First-principles data

[DFT-r2SCAN] Rh at the Σ19 (116)[1-10] symmetric tilt grain boundary in bcc Mo, substituting for Mo 0.9 Å from the boundary plane, one solute atom per 0.61 nm² (remark: this method missed its lab check): segregation energy relative to a substitutional site in bulk Mo (negative = favorable segregation) = -1.23 eV